First-principles data

1. Zr5TiBSb2 [Amm2]: vdW-DF-C09 (remark: doubtful: it includes the strain energy of another functional's geometry) enthalpy of mixing ΔH_mix from the P-62m end members Ti6BSb2 and Zr6BSb2 -7.525 meV atom⁻¹